Calculated properties

K2BeF4 (Pnma), (100) surface, ending in KF over K, from the bulk band edges | HSE06 hybrid DFT | E_vac − E_VBM 8.98 eV
C5H6N3NaO7 (P21/m, monoclinic), (100) surface plane, top layer 2 H, then H2O4, from the bulk band edges | r2SCAN+rVV10 | E_vac − E_VBM 6.15 eV
Y2Zr8O19 (P-4m2), (001) surface, ending in O over Zr, O and O, from the bulk band edges | HSE06 hybrid DFT | E_vac − E_VBM 8.40 eV
NiSO4 (Cmcm, orthorhombic), (112) surface plane, top layer O, then O and O, from the bulk band edges | r2SCAN+U | E_vac − E_VBM 8.32 eV
NaEu(C2O4)(SO3)·3H2O (P-1), (01-1) surface, ending in half a plane of H over H, from the bulk band edges | r2SCAN+rVV10 | E_vac − E_VBM 6.29 eV
α-MgSO4, (110) surface plane, top layer O, then S and 2 O, from the bulk band edges | r2SCAN meta-GGA | E_vac − E_VBM 10.74 eV
C8H8BF2LiN2O4 (P21/m, monoclinic), (010) surface plane, top layer O (out of ON), then O, C, LiBF2, C, O, ON, C, 2 H, C, C, 2 H, 2 H, C, C, 2 H, C, ON, O, C, LiBF2, C, O, ON and C, from the bulk band edges | r2SCAN+rVV10 | E_vac − E_VBM 8.70 eV
K2NdP2S7 (P21/c, monoclinic), (001) surface plane, top layer S, then S and K, from the bulk band edges | r2SCAN+rVV10 (remark: 4f levels left out) | E_vac − E_VBM 6.25 eV
Ag2PO3F (C2/c, monoclinic), (100) surface plane, top layer O (out of OF), then P, O, F (out of OF) and Ag, from the bulk band edges | r2SCAN meta-GGA | E_vac − E_VBM 7.31 eV
NaCuF3 (P21/c), (111) surface, ending in 2 F over F, from the bulk band edges | r2SCAN meta-GGA | E_vac − E_VBM 6.29 eV
PdP2 (C2/c), (110) surface, ending in half a plane of Pd over P, from the bulk band edges | HSE06 hybrid DFT | E_vac − E_VBM 5.19 eV
AlPO4·2H2O (P21/c), (001) surface, ending in half a plane of H over O, from the bulk band edges | HSE06 hybrid DFT | E_vac − E_VBM 9.04 eV